{"formula": "amorphous Si₃N₄ slab bearing 4.3 NH₂ and 4.3 NH per square nanometer of surface", "case": "etch step (*N)3Si(NH2) + HCl(g) → (*N)3SiCl + NH3(g) (HCl replacing NH2), at the Si that starts bonded to N at 1.72, N at 1.75, N at 1.77 and N at 1.77 Å, whose 1.72 Å bond breaks, 1.16 nm² cell", "xc": "r²SCAN+rVV10", "remark": "one patch of a glass that a learned potential made; one site of one small amorphous model; the saddle covers only a later part of the step; the surface is metastable, as it has a lower form; so low a frequency is only rough", "lower bound on the transition state's imaginary frequency [cm-1]": 186}
{"formula": "Si(110) (rest of the surface covered with H)", "case": "reaction Si3H8(g) → Si3H7* + H* (dissociative adsorption) at two bonded surface atoms (bare Si and bare Si), 1.25 nm² cell", "xc": "r²SCAN+rVV10", "remark": "so low a frequency is only rough", "lower bound on the transition state's imaginary frequency [cm-1]": 141}
{"formula": "OH-terminated α-cristobalite SiO₂(101), 4.9 single SiOH/nm²", "case": "reaction O-GaEt2* + H2O + H2O → O-GaEt(OH)* + C2H6 + H2O (co-reactant's ligand exchange; following O-H* + GaEt3 → O-GaEt2* + C2H6; the grafted Ga is bonded to one O and one OH of the surface), 1.63 nm² cell", "xc": "r²SCAN+rVV10", "lower bound on the transition state's imaginary frequency [cm-1]": 963}
{"formula": "Si₀.₅Ge₀.₅(100)-(2×1) slab with every dimer atom bonded to a single H", "case": "etch step (*Ge)2Ge(OH)2 + H2O(g) + H2O(g) → (*Ge)Ge(OH)3 + *GeH + H2O(g) (H2O breaking the Ge-Ge back bond, with a second H2O as the proton's relay; once the site has reacted with 1 H2O), 1.22 nm² cell", "xc": "r²SCAN+rVV10", "remark": "one random arrangement of the alloy", "lower bound on the transition state's imaginary frequency [cm-1]": 840}
{"formula": "hydrogen-terminated Ge(111) surface", "case": "reaction Si2H6(g) + H* → SiH3* + SiH4(g) (exchange with a surface group; the molecule's Si atom gives one of its own H atoms to the leaving group, and takes the surface's) at a surface Ge atom, 1.25 nm² cell", "xc": "r²SCAN+rVV10", "lower bound on the transition state's imaginary frequency [cm-1]": 96}
{"formula": "amorphous Ta₂O₅ with 4.7 OH/nm²", "case": "reaction O-Hf(C5H5)(NMe2)2* + H2O → O-Hf(C5H5)(NMe2)(OH)* + HNMe2 (co-reactant's ligand exchange; following O-H* + HfCp(NMe2)3 → O-Hf(C5H5)(NMe2)2* + HNMe2; the grafted Hf is bonded to one O of the surface), 1.27 nm² cell", "xc": "r²SCAN+rVV10", "remark": "one patch of a glass that a learned potential made", "lower bound on the transition state's imaginary frequency [cm-1]": 484}